First-principles data

PET-MAD-S 1.6 (machine-learned potential) run on BiRh3Mg3 (#166), neutral Bi_Mg center, 28-atom supercell, referenced to the pure elements finished: E_form = 1.29 eV
PBEsol run on HgEu (#221), neutral V_Eu center, 32-atom host supercell, Hg-rich regime finished: E_form = 0.88 eV
r2SCAN run on Ni2Ir3La (#191), neutral La_Ni center, 36-atom supercell, referenced to the pure elements finished: E_form = 1.84 eV
HSE06 run on AlPtTcTi (#216), neutral V_Pt center, 32-atom supercell, referenced to the pure elements (remark: doubtful: it includes the strain energy of another functional's geometry) finished: E_form = 5.60 eV
PBEsol+D3 run on MgHgTe2 (P-4m2), neutral Hg vacancy, 32-atom cell, from the pure elements (remark: doubtful) finished: E_form = 1.71 eV
PET-OMat-S (machine-learned potential) run on InGa5AsSb5 (P3m1), neutral Sb vacancy (site 5 of 5), 36-atom cell, from the pure elements finished: E_form = 1.23 eV
MACE-MPA-0 (machine-learned potential) run on WTaS4 (#160), neutral Ta_W center, 24-atom supercell, referenced to the pure elements (remark: doubtful: it includes the strain energy of another functional's geometry) finished: E_form = -0.76 eV
PBEsol run on InAgMg14 (#123), neutral V_Mg center (site 5 of 5), 32-atom supercell, referenced to the pure elements finished: E_form = 0.83 eV
WC run on WMn2Ba3O9 (#164), neutral Li_i center, 30-atom supercell, referenced to the pure elements (remark: doubtful: it includes the strain energy of another functional's geometry) finished: E_form = 0.59 eV
PBEsol run on Li2IrSi3 (P63/mmc), neutral N interstitial, 36-atom cell, from the pure elements finished: E_form = 0.26 eV
HSE06 run on Cu3Zr5 (#123), neutral H_i center, 32-atom host supercell, Cu-rich regime (remark: doubtful: it includes the strain energy of another functional's geometry) finished: E_form = -0.69 eV
PBEsol run on CuIr2Sc3 (#65), neutral V_Ir center, 24-atom supercell, referenced to the pure elements finished: E_form = 2.18 eV